Compound; Symmetry; System; Theory; HSE06 diffusion barrier for interstitial copper along the most favourable path [eV]
Hf2MoO6; P-1, triclinic; -; a search for hops corrected in HSE06 (with a learned potential, which alone relaxed some or all structures); 0.492
Ca4PtO6; R-3c; ion: Cu, by: interstitial, directions: 1; a search for hops corrected in HSE06 (with a learned potential, which alone relaxed some or all structures); 0.488
Ga3SiCN3; Pm; -; HSE06 (on a learned potential's structures, which DFT didn't relax again where its forces were small, with any size correction from that potential's own relaxations, and in HSE06's lattice); 1.057
pyrochlore Lu2Mn2O7; -; -; HSE06 (on a learned potential's structures, which DFT didn't relax again where its forces were small, with any size correction from that potential's own relaxations, and in HSE06's lattice); 2.013
GdInO3; P63cm, hexagonal; -; HSE06 (on a learned potential's structures, which DFT didn't relax again where its forces were small, with any size correction from that potential's own relaxations, and in HSE06's lattice); 0.589
Ba2InSbO6; Fm-3m; ion: Cu, by: interstitial, directions: 1; a search for hops corrected in HSE06 (with a learned potential, which alone relaxed some or all structures); 1.11
AgTaN2; I-42d; ion: Cu, by: interstitial, directions: 1; a search for hops corrected in HSE06 (with a learned potential, which alone relaxed some or all structures); 0.795
melilite-type Ca2CoO7Si2; -; -; HSE06 (on a learned potential's structures, which DFT didn't relax again where its forces were small, with any size correction from that potential's own relaxations, and in HSE06's lattice); 1.078
scheelite-type MoO4Sr; I41/a, tetragonal; ion: Cu, by: interstitial, directions: 1; a search for hops corrected in HSE06 (with a learned potential, which alone relaxed some or all structures); 0.959
Ba3In2O6; I4/mmm, tetragonal; -; HSE06 (on a learned potential's structures, which DFT didn't relax again where its forces were small, with any size correction from that potential's own relaxations, and in HSE06's lattice); 0.261
LuRhO3; Pnma; -; a search for hops corrected in HSE06 (with a learned potential, which alone relaxed some or all structures); 0.473
CaGa2O4; Fd-3m; -; HSE06 (on a learned potential's structures, which DFT didn't relax again where its forces were small, with any size correction from that potential's own relaxations, and in HSE06's lattice); 0.462
Gd2Hf2O7; Fd-3m, cubic; -; HSE06 (on a learned potential's structures, which DFT didn't relax again where its forces were small, with any size correction from that potential's own relaxations, and in HSE06's lattice); 1.31
BMn2O4; P21/c, monoclinic; -; HSE06 (on a learned potential's structures, which DFT didn't relax again where its forces were small, with any size correction from that potential's own relaxations, and in HSE06's lattice); 0.315
MnO3Zr; R-3, rhombohedral; ion: Cu, by: interstitial, directions: 1; HSE06 (on a learned potential's structures, which DFT didn't relax again where its forces were small, with any size correction from that potential's own relaxations, and in HSE06's lattice); 0.543
HfO3Pb; I4/m, tetragonal; -; a search for hops corrected in HSE06 (with a learned potential, which alone relaxed some or all structures); 0.448
Ga3O6Sc; R3, rhombohedral; -; a search for hops corrected in HSE06 (with a learned potential, which alone relaxed some or all structures); 1.109
HfO4Zn2; P4122, tetragonal; ion: Cu, by: interstitial, directions: 1; HSE06 (on a learned potential's structures, which DFT didn't relax again where its forces were small, with any size correction from that potential's own relaxations, and in HSE06's lattice); 0.218
monoclinic AlNbO4; -; -; a search for hops corrected in HSE06 (with a learned potential, which alone relaxed some or all structures); 0.594
FeO11V3Zn2; P-1, triclinic; -; HSE06 (on a learned potential's structures, which DFT didn't relax again where its forces were small, with any size correction from that potential's own relaxations, and in HSE06's lattice); 0.251
GaGeO3; P-31m; -; a search for hops corrected in HSE06 (with a learned potential, which alone relaxed some or all structures); 0.221
MnO6Ti2Zn; R3, rhombohedral; -; a search for hops corrected in HSE06 (with a learned potential, which alone relaxed some or all structures); 0.402
scheelite-type GeO4Th; -; -; HSE06 (on a learned potential's structures, which DFT didn't relax again where its forces were small, with any size correction from that potential's own relaxations, and in HSE06's lattice); 1.06
ordered Ga0.5Al0.5N; P3m1, trigonal; -; HSE06 (on a learned potential's structures, which DFT didn't relax again where its forces were small, with any size correction from that potential's own relaxations, and in HSE06's lattice); 0.811